Calculated properties

Formula & Space group & Method & Calculated minimum direct band gap (G0W0+SOC) [eV] & Calculated E$_g$,dir − E$_g$ (G0W0+SOC) [eV] \\
\hline
As$_2$TeS$_2$ & C2/m & G₀W₀@r2SCAN (with r2SCAN's spin-orbit coupling added) & 1.31 & 0.18 \\
tungsten sulfoselenide (WSeS) & P$\bar{6}$m2 & G₀W₀@r2SCAN (with r2SCAN's spin-orbit coupling added) & 1.11 & 0.00 \\